DFT results

the gas-phase dissociative electron attachment e⁻ + In(MeCp)Me2 → InMe2⁻ + MeCp was studied in ωB97M-V//ωB97X-D3(BJ) (remark: not checked against measurements), where its thermodynamic energy threshold E_thr at 0 K equals 1.27 eV.
P63mc GaN containing 2.7×10²¹ cm⁻³ of Be_Ga substitutional defects (6.25% of Ga sites) (neutral dopants in a periodic supercell, undoped r2SCAN lattice parameters, without SOC) was studied in HSE06 on r2SCAN geometries (remark: not checked against measurements), where its host-core-aligned shift of the valence band maximum (VBM) with doping equals 0.273 eV, its VBM spectral weight equals 91 %, its projection of the VBM state onto Be equals 0.9 %, its ΔE_CBM (doped minus undoped, host cores aligned) equals 0.169 eV, its unfolded spectral weight of the conduction band minimum equals 99 % and its Be share of the CB edge equals 0.9 %.
Within rev-vdW-DF2, an ordered monolayer of the phosphonic acid C12H11O3P (R-PO(OH)2 → RPO3H* + H*, R = biphenyl-4-yl, H* on a surface anion) on bare (101)-oriented anatase TiO2 substrate (molecules packed at 3.45 per nm², 2 to a cell) (remark: this kind of calculation missed its lab check) is found to have a coating thickness t (highest atom of the surface before coating to highest atom of the monolayer, H ignored) of 9.4 Å.
the polar Pca2₁ phase of ZrO2 with 12.5 cat.% Y and 6.25 cat.% W (unstressed, one Zr26Y4W2O64 special quasi-random structure, single-domain, long axis labelled 1, positive 3 along the polarization relative to the fluorite parent phase) was studied in r2SCAN (remark: not checked against measurements), where its d33 equals -2.6 pm/V, its d31 equals -6.6 pm/V, its d32 equals -2.7 pm/V, its d15 equals -5.8 pm/V, its d24 equals 7.8 pm/V and its effective thin-film piezoelectric constant d33,f, clamped in plane, along c equals -5.11 pm/V.
Within RPBE ΔSCF on r2SCAN+rVV10 geometries, a surface Mo atom (bonded to O and 10 Mo, and to Cl of the adsorbate; 1.1 Å below the adsorbate-free surface's top heavy atom; one of 2 alike) beside adsorbed atomic Cl on O-covered Mo(110) (0.50 ML, threefold sites, 2×1) (0.89 nm⁻² coverage) is found to have a Mo 3d5/2 BE (vs. E_F, one-point calibration to experiment) of 228.04 eV and a Mo 3d5/2 CLS relative to the substrate component of 0.15 eV.
an unsupported 5-cation-layer (111) slab cleaved from ferroelectric o-HfO2 (Pca21) (bulk P along [001], H2O surface density of 6 per 45 Å² on each of the two faces) was studied in r2SCAN+rVV10 (remark: the same calculation in HSE06 missed its lab check; some molecules are loosely bound and turn easily; sensitive to the arrangement of H; the k-mesh can miss a band edge), where its ionization energy (IE) from the bulk VBM at the face with positive polarization charge equals 4.92 eV and its ionisation energy from the bulk band edge (polarisation's negative face) equals 7.96 eV.
A surface O atom (bonded to 2 Si, and to Ta of the adsorbate; 0.9 Å below the adsorbate-free surface's top heavy atom) beside intact adsorbed TaCl5 on amorphous SiO2 with 4.1 Si-CH3 groups/nm² (0.69 nm⁻² coverage) was studied in r2SCAN ΔSCF on r2SCAN+rVV10 geometries (remark: its lab check passed, but had no case like this; one small patch, and a learned potential made the glass), where its BE(O 1s) relative to E_vac of the surface prior to adsorption (single-line experimental calibration) equals 537.77 eV, its O 1s CLS relative to the substrate component equals 0.43 eV, its ΔBE_initial(O 1s) vs. substrate peak equals 0.81 eV and its core-hole screening contribution to the O 1s BE shift relative to the substrate signal equals -0.38 eV.
Within r2SCAN on r2SCAN+rVV10 geometries, a surface Ru atom (bonded to 9 Ru, and to N of the adsorbate; 1.1 Å below the adsorbate-free surface's top heavy atom) beside intact adsorbed imidazole on 0.25 ML O(hcp)/Ru(0001)-(2×2) (0.99 nm⁻² coverage) is found to have a ground-state partial charge on Ru from Bader analysis of 0.16 e and a Bader charge of Ru with the core hole (hole charge included) of -0.14 e.
the gas-phase dissociative electron attachment e⁻ + MoOCl(NEtMe) → MoCl(NEtMe)⁻ + O was studied in r2SCAN-D4//ωB97X-D3(BJ) (remark: not checked against measurements; a ground state's spin is unsure), where its thermodynamic energy threshold E_thr at 0 K equals 5.65 eV.
an Pb atom inserted into amorphous Si3N4 (q = 0, mean over supercells) was studied in r2SCAN (remark: a learned potential made the glass), where its atoms-in-molecules charge of Pb at the migration TS equals 0.94 e, its total magnetic moment at the transition state of migration equals 0 μ_B, its shortest interatomic distance to Pb at the migration transition state equals 2.28 Å and its E_strain of the glass (transition state of migration) equals 7.19 eV.
Within r2SCAN, an In atom (with a share of the trapped electrons; neighbours O at 2.32, 2.37 and 2.51 Å; nearest metal Zn at 3.05 Å; 3.56 Å from the defect) at interstitial H (charge -1; as a hydroxyl; nearest metals Ga at 2.4 Å, In at 2.6 Å, Ga at 2.7 Å, Zn at 2.8 Å and In at 3.3 Å) in amorphous InGaZnO4 (remark: such values missed their lab check, which had only other elements; a learned potential made the glass; it may ionize in a larger cell; metals trap two of the electrons, and in HSE06 such forms are almost never as stable as charge +1) is found to have a QCC C_Q for In-115 of 230 MHz and a η (EFG) of 0.80.
Within r2SCAN-D4//ωB97X-D3(BJ), the gas-phase dissociative electron attachment e⁻ + Ni(iPr-amd) → Ni⁻ + iPr-amd (iPr-amd: N,N'-diisopropylacetamidinato) (remark: not checked against measurements) is found to have a thermodynamic energy threshold E_thr at 0 K of 2.23 eV.
A surface Al atom (bonded to F and 3 O, and to Cl of the adsorbate; 1.6 Å below the adsorbate-free surface's top heavy atom) beside intact adsorbed AlMe2Cl on amorphous Al2O3 with 7.2 F atoms/nm² (0.90 nm⁻² coverage) was studied in r2SCAN ΔSCF on r2SCAN+rVV10 geometries (remark: its lab check passed, but had no case like this; one small patch, and a learned potential made the glass; the surface is metastable, as it has a lower form; a bond of the surface opens), where its Al 2p3/2 CLS relative to the substrate component equals 0.61 eV, its ΔBE_initial(Al 2p3/2) vs. substrate peak equals 0.59 eV and its core-hole screening contribution to the Al 2p3/2 BE shift relative to the substrate signal equals 0.02 eV.
Si solute at the Σ9 (221)[1-10] STGB in fcc Rh (substitutional at Rh site, 2.31 solute atoms/nm²) was studied in r2SCAN + Landauer transport (remark: this method missed its lab check on pure metals' clean boundaries; may not be converged), where its solute-induced increase in specific grain boundary resistance equals 0.072 fΩ m², its RA product equals 0.476 fΩ m², its mean reflection coefficient for electrons equals 51.8 % and its conductance per area from the Landauer formula equals 1.087 ×10¹⁵ S/m².
CH3C(C)CH2* on Al/Co-terminated CoAl(110) was studied in RPBE//rev-vdW-DF2 (remark: the same calculation in rev-vdW-DF2 missed its lab check), where its formation energy referenced to gas-phase CH4 and H2 equals 4.73 eV.
ZrO2 (polar orthorhombic Pca2₁) doped with Sr on 3.12% of the cation sublattice and charge-balanced by vacancies on 1.56% of O sites ((001) film with ε_xx = ε_yy = -3% in the film plane, one quasirandom Zr31SrO63 supercell, monodomain, index 1 for the long axis, index 3 for the polarization direction relative to fluorite) was studied in r2SCAN+rVV10 (remark: functionals disagree widely), where its clamped-ion contribution to the piezoelectric constant e33 equals 0.65 C/m² and its internal-strain part of the piezoelectric stress constant e33 equals -1.40 C/m².